crystal; method; remark; log10 of the forward rate constant in s⁻¹ (200 °C); log10 of the forward rate constant in s⁻¹ (300 °C); log10 of the forward rate constant in s⁻¹ (400 °C)
reaction RuCp(CO)* → Ru(CO)* + (Cp)* on Ru(10-15); harmonic transition-state theory on RPBE//rev-vdW-DF2; an adsorbate's ring lies on the surface, and has nearly left its metal; 4.5; 6.0; 7.1